Computed values

r2SCAN+SOC run on InPS2Se2 [P1, #1] finished: formation energy from the elements = -0.4 eV/atom
HSE06 run on ordered Hg0.5Zn0.5S [Pmn21, #31] finished: formation energy from the elements = -0.6 eV/atom
HSE06 run on TiNbIr6 [P4/mmm] finished: formation energy from the elements = -0.8 eV/atom
BEEF-vdW run on Ga2GeS [I-42d, #122] finished: formation energy from the elements = -0.3 eV/atom
rSCAN run on Sn4SSe2Te [R3m, #160] (remark: doubtful: it includes the strain energy of another functional's geometry) finished: formation energy from the elements = -0.4 eV/atom
LDA run on MgScYAl [F-43m] finished: formation energy from the elements = -0.3 eV/atom
HSE06 run on TaZrAl [Cmme, #67] (remark: doubtful: it includes the strain energy of another functional's geometry) finished: formation energy from the elements = 0.0 eV/atom
PET-OMat-S (machine-learned potential) run on BeAg2SnS4 [I-42m] finished: formation energy from the elements = -0.4 eV/atom
rVV10 run on MoTaS3Se [P3m1, #156] finished: formation energy from the elements = -0.9 eV/atom
rev-vdW-DF2 run on LaYCu2O4 [P-3m1], 1 + 1 superlattice (remark: doubtful: it includes the strain energy of another functional's geometry) finished: formation energy from the elements = -2.5 eV/atom
LDA run on SrCaMo2O8 [I-4] finished: formation energy from the elements = -2.9 eV/atom
r2SCAN run on SnPt3Sr2 [R-3m, #166] finished: formation energy from the elements = -0.9 eV/atom
MS0 run on PbCdSTe [Pmm2, #25] finished: formation energy from the elements = -0.4 eV/atom
r2SCAN run on Ba2Cl5 [Ibam, #72] finished: formation energy from the elements = -2.5 eV/atom
MACE-MPA-0 (machine-learned potential) run on CdIn4P4Se [R3m] finished: formation energy from the elements = -0.3 eV/atom
r2SCAN+rVV10 run on SrSnN [P4/nmm] finished: formation energy from the elements = -0.7 eV/atom
rVV10 run on V3S3SeTe2 [Cm, #8] finished: formation energy from the elements = -0.7 eV/atom
PET-OMat-S+D3(BJ) (machine-learned potential) run on GaCsGeSeS3 [P1, #1] finished: formation energy from the elements = -0.7 eV/atom
PET-OMat-S (machine-learned potential) run on Zn4BaGeSi2 [P4/mmm, #123] finished: formation energy from the elements = -0.2 eV/atom
HSE06 run on Cu3Sc2YO6 [C2/m, #12] finished: formation energy from the elements = -2.5 eV/atom
optB88-vdW run on RuTi2 [P4/mmm, #123] (remark: doubtful: it includes the strain energy of another functional's geometry) finished: formation energy from the elements = -0.5 eV/atom
RPA@r2SCAN run on NbBaNO2 [P4mm, #99] finished: formation energy from the elements = -2.4 eV/atom
PBEsol run on germanium dioxide [I4/m, #87] finished: formation energy from the elements = -1.7 eV/atom [measured: GeO2 (phase not stated): formation enthalpy -538 kJ/mol, or -1.86 eV/atom (298 K)]
PBEsol run on Ga2PtHf [Cmcm, #63] finished: formation energy from the elements = -0.7 eV/atom
revTPSS run on CaSrBa2Se4 [P2/m, #10] (remark: doubtful: it includes the strain energy of another functional's geometry) finished: formation energy from the elements = -2.2 eV/atom
r2SCAN run on TiZr2HfO8 [Cmmm, #65] finished: formation energy from the elements = -3.7 eV/atom
LAK run on SrGeSe2 [Cm] finished: formation energy from the elements = -1.2 eV/atom
LDA run on Sn2Y4N [I4/mmm, #139] (remark: doubtful: it includes the strain energy of another functional's geometry) finished: formation energy from the elements = -1.2 eV/atom
optB86b-vdW run on Ga3Cu2La [P6/mmm, #191] finished: formation energy from the elements = -0.4 eV/atom
PBEsol run on Al2In2N3Sb [Cm, #8] finished: formation energy from the elements = -0.2 eV/atom
PBEsol run on Au3Li3H4F2 [Cm, #8] finished: formation energy from the elements = -0.8 eV/atom
PBEsol run on Cu2SiSeTe2 [Cmc21, #36] finished: formation energy from the elements = -0.1 eV/atom